Simulation summary

La2Ag4ZnGa [R-3m] was studied in DFT (LDA), where its unit cell dimension a equals 4.994 Å, its unit-cell parameter c equals 22.91 Å, its ρ equals 8.498 g/cm3 and its average distance from each atom to its closest neighbor equals 2.765 Å.
tetragonal SnO₂ [I-42d, tetragonal] was studied in DFT-PBEsol, where its unit cell dimension a equals 5.792 Å, its unit-cell parameter c equals 7.862 Å, its ρ equals 3.796 g/cm3 and its average distance from each atom to its closest neighbor equals 1.955 Å. As measured, SnO2 (P42/mnm) has a density of 7 g/cm³ (288 to 298 K).